First-principles data

In-for-Si substitution at the graded interface of SiO₂ with (110)-oriented Si, incorporated dose: 1.59x10^14 at/cm2
functional: r2SCAN
remark: an idealized interface; this method failed its lab check
energy of segregation from the silicon interior to the interface: -0.38 eV

Al(001) contact on As-terminated GaAs(001) with As replaced by Sb at the interface, incorporated dose: 1.56x10^14 at/cm2
functional: HSE06
remark: an idealized interface; the same calculation in r2SCAN failed its lab check on Si and Ge
segregation energy from bulk GaAs: -0.07 eV
change in n-type Schottky barrier height (doped − undoped): 0.00 eV

Fe in place of Al or Ga at the interface of AlAs on GaAs(001), 1.56×10¹⁴ per cm²
functional: HSE06
segregation energy from bulk GaAs: 0.00 eV
segregation energy from bulk AlAs: -0.01 eV
energy change on moving the impurity from the interior of GaAs to the interior of AlAs: 0.01 eV
shift in band alignment of AlAs with respect to GaAs: 0.03 eV

H in an interfacial interstitial site of the Ge-on-Si₀.₂₅Ge₀.₇₅(001) heterostructure, incorporated dose: 1.59x10^14 at/cm2
functional: r2SCAN
remark: the alloy is an ordered stand-in
segregation energy from bulk Si₀.₂₅Ge₀.₇₅: 0.07 eV
energy of segregation from the germanium interior to the interface: -0.07 eV
energy of transfer from bulk Si₀.₂₅Ge₀.₇₅ to bulk germanium: 0.14 eV